With TPSS, we obtain for CoPdSi (No. 129) (remark: doubtful: it includes the strain energy of another functional's geometry) an E_form of -0.6 eV per atom.

With r²SCAN+D3(BJ), we obtain for CaCuO2 (No. 11) (at a pressure of 4 GPa) a V/N of 12 Å3/atom.

Calculations on BaSiO3 (P212121) (-1.2% biaxial strain in the (100) plane) with DFT (r2SCAN) yield a hole conductivity effective mass (directional harmonic mean) of 8.123 mₑ, a strain energy per atom of 1.958 meV atom⁻¹ and a mean in-plane stress (negative in compression) of -1.359 GPa.

Calculations on ZnGaSbS (R3m) with DFT (PBEsol) yield a V/N of 24 Å3/atom.

With PET-OMat-S (machine-learned potential), we obtain for Ta2Pt (No. 139) a V/N of 17 Å3/atom.

Calculations on LiCdCl3 (No. 36) (constrained to the LiZnCl3 lattice) with rev-vdW-DF2 yield an electron effective mass m* of 0.46 mₑ.

Calculations on HfZrTiNi4As3P (No. 6) ((001) biaxial strain, ε_∥ = +2%, ε_⊥ = 0) with MACE-MPA-0 (machine-learned potential) yield a strain energy per atom of 11.18 meV atom⁻¹ and a mean in-plane stress (negative in compression) of 5.541 GPa.

Calculations on ZnAl2O4 (No. 63) with DFT (r2SCAN) yield an energy at which optical absorption first reaches 10 per micrometre of 5.965 eV, an optical reflectivity at a wavelength of 589 nm of 8.861 %, a refractive index n (λ = 589 nm) of 1.848, an absorption index k at 589 nm of 0.000, a refractive index n (λ = 193 nm) of 2.114 and an absorption index k at 193 nm of 0.221. Experiment gives ZnAl2O4 (gahnite, Fd-3m) a refractive index of 1.78 (at 589 nm).